At the PBEsol level, the tellurium–vacancy complex (Te_{Si}–V_{Si}) in 4H-SiC (most stable configuration on the diffusion path) (remark: not checked against measurements) shows a relaxation volume in charge state -2 with the Fermi level at the valence band maximum of 3.8 Å3 and a V_rel (q = -2, EF = CBM) of 3.4 Å3. According to HSE06, the aluminum–hydrogen complex (Al_{Hf}–H_{i}) in m-HfO2 (most stable configuration of each charge state) (remark: not checked against measurements) has a defect relaxation volume for q = 0 of -2.1 Å3, a strain derivative of the formation energy in charge state 0 under tensile biaxial strain in the (001) plane of 144 meV/% and a dE_f/dε (uniaxial stress ∥ [100], tensile ε > 0, q = 0) of 8 meV/%.